We ran r2SCAN+U on FrCoFeF6 (francium cobalt iron fluoride) [Imma, no. 74] and found that its average QTAIM charge of Fr is 0.96 e, its average QTAIM charge of Co is 1.57 e, its average QTAIM charge of Fe is 2.14 e and its average QTAIM charge of F is -0.78 e.
When La2TiRh3P4 [P-4m2] is calculated with DFT (r2SCAN), the shear modulus is 64.1 GPa, the Young's modulus E is 167 GPa, the Poisson's ratio is 0.30, the crystal density is 7.19 g cm⁻³, the bulk modulus is 141 GPa and the elastic anisotropy (universal index) is 0.14.
We ran DFT (r2SCAN) on TaRhGe (tantalum rhodium germanide) [Pnma, no. 62] and found that its color coordinate L* is 78, its a* (CIELAB colour) is -2, its colour coordinate b* is 4 and its CIE 1976 a,b chroma is 4.
When CsRbCuP (cesium rubidium copper phosphide) [P2_1/m, no. 11] is calculated with r2SCAN+rVV10, the formation energy from the elements is -0.41 eV atom⁻¹.